First-principles data

Calculations on a Mo_{i} center in monoclinic HfO2 (net magnetization 1 μB (q = +5), 2 μB (q = +4)) with r²SCAN (remark: the spin is unsure; an unsure charge correction; such values missed their lab check) yield a luminescence band width at 0 K for capture of an electron by the defect with charge +5 of 0.51 eV.
Calculations on a Si_{N}-V_{N} pair in beta-N4Si3 (on N bonded to 3 Si at 1.73 Å on average and N bonded to 3 Si at 1.74 Å on average, magnetization 1 μB per cell at charge +1 and 0 μB per cell at charge 0, not the lowest-energy form at charge +1) with r²SCAN (remark: such values missed their lab check) yield a luminescence band width at 0 K for capture of an electron by the defect with charge +1 of 0.57 eV.